Computed values

Pd on Si's site next to interstitial H in diamond cubic Si (space group Fd-3m) (charge 0, spin 1/2, about C1 symmetry, nucleus: Si with 3 Si at 2.33 to 2.37 Å, 1 Pd at 2.41 Å and 1 H at 2.57 Å, with the most spin) was studied in r2SCAN on HSE06 geometries (remark: the isotropic part lacks core polarization), where its isotropic ²⁹Si hyperfine coupling a equals -142 MHz and its axial ²⁹Si hyperfine coupling b (A∥ = a + 2b) equals -27.8 MHz.